Computed values

Q: What does DFT-LDA give for LiGe₂P₃ in Cc, monoclinic?
A: The mh* (harmonic average over directions) is 0.234 m0 and the ΔE relative to the Imm2 configuration is -7.925 meV per atom.

Q: What does r²SCAN+rVV10 give for Mo2S2SeTe in P3m1 (-1% biaxial strain in the (0001) plane)?
A: The mh* (harmonic average over directions) is 1.127 m0, the strain-induced change in total energy is 3.225 meV per atom and the average in-plane normal stress (+ tensile, − compressive) is -2.424 GPa.